Calculated properties

The initial uptake of (2,4-dimethylpentadienyl)(ethylcyclopentadienyl)ruthenium after the inhibitor aniline (100 Pa; a full layer wherever it stays) on bare Ru(0001) surface versus a methylated amorphous SiO₂ surface used to model SiOCH, with 2.8 Si-CH₃ and 1.4 OH per nm² (precursor partial pressure 10 Pa) was studied in transition-state theory on rev-vdW-DF2//r²SCAN+rVV10 (no better than guessing on published processes) (remark: this method missed its lab check on sticking probabilities; first steps on ideal surfaces, not a film's selectivity; one patch of a glass that a learned potential made; the slab may have a lower form; this approach missed its lab check on selectivity; uptake on Ru(0001) may be too high; uptake on SiOCH is rough), where its log10[uptake rate on Ru(0001) / uptake rate on SiOCH] at 250 °C equals 10.5 and its log10[uptake rate on Ru(0001) / uptake rate on SiOCH] at 350 °C equals 8.9.